| Crystal | Symmetry | System | Method | Density of states within about 0.4 eV of the Fermi level [states/eV per atom] |
|---|---|---|---|---|
| LaPtBN | P4/nmm | Zr replacing La, 1 in every 8 substituted | HSE06 hybrid DFT | 0.213 |
| Y2ScNiCu2Al3 | Amm2 | - | r2SCAN meta-GGA | 0.681 |